DD-PBE0 on HSE06 geometries run on m-zirconia, Ge_Zr-Ge_Zr associate, charge +1, spin 1/2, about Ci symmetry, nucleus: Zr with 7 O at 2.02 to 2.72 Å, 2.72 Å from the atom with the most spin, mean of 2 alike (remark: the isotropic part lacks core polarization) finished: ⁹¹Zr anisotropic hyperfine coupling constant b (A∥ = a + 2b) = -0.22 MHz